{"compound": "PPdY", "space_group": "No. 194", "method": "r2SCAN", "nearest neighbours (Pd–P) [Å]": 2.40, "nearest neighbours (Y–Pd) [Å]": 3.05}